{"formula": "single gas-phase pair of neutral Co and Ag atoms", "case": "state: lowest found, energy reference: free atoms", "xc": "scalar-relativistic ωB97M-V", "remark": "not checked against measurements", "interaction energy at a separation of 0.3 Å [eV]": 8082.3, "interaction energy at a separation of 0.35 Å [eV]": 5432.1, "interaction energy at a separation of 0.4 Å [eV]": 3774.1, "interaction energy at a separation of 0.45 Å [eV]": 2711.5, "interaction energy at a separation of 0.5 Å [eV]": 1990.6, "interaction energy at a separation of 0.6 Å [eV]": 1046.9}
{"formula": "F-43m GaAs with [Se_As] = 1.4×10²¹ cm⁻³ (6.25% of As sites)", "case": "neutral dopants arranged periodically, fixed undoped r2SCAN cell, without spin-orbit interaction", "xc": "DFT (r2SCAN)", "remark": "the same calculation in HSE06 missed its lab check", "Burstein–Moss shift ΔE_BM (undoped host, rigid bands, same electron concentration) [eV]": 0.962, "optical effective mass m*_opt from rigidly filling the undoped host's conduction band with as many electrons [m_0]": 0.234, "bare plasma energy for the same number of electrons in the rigid bands of the undoped host [eV]": 2.84}
{"formula": "a Si dangling bond (backed by two O and one Si) near the interface of SiO2 on Si0.75Ge0.25(110) strained to Si", "case": "1.4 Å into the amorphous SiO2 from interface 1, total charge 0, reaction: Si• + H2O → Si-OH + H", "xc": "HISS", "remark": "one path at one site in one model; the released atom ends up bonded, not free; an end point may not be fully relaxed; the path dips below its start; not checked against measurements", "reaction energy (negative = exothermic) [eV]": -0.58}
{"formula": "the reaction NH3* + I* → NH2* + HI* on Al-terminated θ-CuAl2(001)", "xc": "RPBE//rev-vdW-DF2", "remark": "not checked against measurements", "surface reaction energy ΔE, each adsorbate in its own cell [eV]": 1.08}
{"formula": "amorphous In-Ga oxide (In:Ga = 1:1)", "case": "12 O atoms (those within 4 Å of the defect) at an O vacancy holding one H (charge -1; as H on metal; the missing O was bonded to 2 In and 1 Ga; nearest metals In at 1.8 Å, In at 2.1 Å, Ga at 2.1 Å, In at 3.7 Å and Ga at 3.7 Å)", "xc": "DFT (r2SCAN)", "remark": "not checked against measurements; a learned potential made the glass; metals trap two of the electrons, and in HSE06 such forms are almost never as stable as charge +1; without the cell's charged background, about 0.2 eV higher per unit of positive charge", "initial-state contribution to the mean oxygen 1s binding-energy shift from the same atoms in the absence of the defect [eV]": -0.02}
{"formula": "amorphous In-Ga-O with In:Ga = 1:2", "case": "Ga atom (neighbours O at 1.81, 1.84, 1.86 and 1.91 Å; nearest metal Ga at 2.71 Å; 3.41 Å from the defect) at an O vacancy (charge +2; the missing O was bonded to 1 In and 2 Ga; nearest metals Ga at 2.1 Å, In at 2.1 Å, Ga at 2.2 Å, Ga at 2.6 Å and Ga at 3.4 Å)", "xc": "r2SCAN ΔSCF", "remark": "not checked against measurements; a learned potential made the glass; includes a lasting rearrangement of the glass; without the cell's charged background, about 0.2 eV higher per unit of positive charge", "E_B(Ga 2p) − ⟨E_B(Ga 2p, defect-free film)⟩ [eV]": 0.42}
{"formula": "Ge–Cl cleavage reaction of Ge(OH)₃-Cl with HF₂⁻ in water", "case": "3 additional explicit water molecules, 1 M etchant, associative mechanism", "xc": "ωB97M-V/SMD//B3LYP-D4", "remark": "this method missed its lab check; the change with temperature is unreliable", "maximum Gibbs energy rise from the reactants or any minimum to a later transition state at 80 °C [kJ mol⁻¹]": 26.6, "log10 of the per-bond transition state theory rate in s⁻¹ at 80 °C in 1 M etchant": 8.9}
{"formula": "bare W(110) slab", "case": "reaction [S]* + SiH(NMe2)3 → NMe2* + [S]SiH(NMe2)2* (SiH(NMe2)3 = tris(dimethylamino)silane) at a full inhibitor layer of butanethiol (bound by BuSH → C4H9* + S* + ½ H2; 2.7 per nm²), cell footprint 1.48 nm²", "xc": "r2SCAN+rVV10", "remark": "not checked against measurements; the separated products may be too high", "reaction energy to the fully separated products, referenced to the separated reactants [eV]": 4.01}
{"formula": "non-crystalline In–Ga–Zn oxide with [In]:[Ga]:[Zn] = 10:1:1", "case": "In atom (bonded to 6 O; 2.60 Å from the defect) at interstitial H (charge -1; as a hydroxyl; nearest metals Zn at 2.5 Å, In at 2.6 Å, In at 2.7 Å, In at 3.4 Å and In at 3.6 Å)", "xc": "DFT (r2SCAN)", "remark": "not checked against measurements; a learned potential made the glass; it may ionize in a larger cell; metals trap two of the electrons, and in HSE06 such forms are almost never as stable as charge +1; includes a lasting rearrangement of the glass; without the cell's charged background, about 0.2 eV higher per unit of positive charge; with the core hole its sign may differ", "initial-state In 1s core-level binding energy shift relative to the In average in the defect-free film [eV]": -0.34, "change in the atom's initial-state In 1s binding energy on introducing the defect [eV]": -0.07}
{"formula": "TaBr₅* + SiH₃* → TaBr₄* + SiH₃Br* on TaSi₂(101̄2) (Si termination)", "xc": "optB88-vdW//rev-vdW-DF2", "remark": "this method puts whole depositions too far uphill", "surface reaction energy ΔE, each adsorbate in its own cell [eV]": 0.35}
{"formula": "GaN (P63mc) with Ge on 2.78% of the Ga sites (1.2×10²¹ cm⁻³)", "case": "periodic array of neutral dopants, at the undoped r2SCAN lattice, no spin-orbit coupling", "xc": "TASK on r2SCAN geometries", "remark": "the same calculation in HSE06 missed its lab check", "E_F − E_V [eV]": 4.213, "absorption-edge blueshift [eV]": 1.418, "m*_e,opt [m_0]": 0.446, "unscreened plasma energy ħω_p [eV]": 1.94}
{"formula": "gaseous OsO2", "case": "name: osmium dioxide", "xc": "ωB97M-V//ωB97X-D3(BJ)", "remark": "not checked against measurements", "vertical electron affinity (VEA) [eV]": 2.74, "electron affinity (adiabatic) [eV]": 2.98}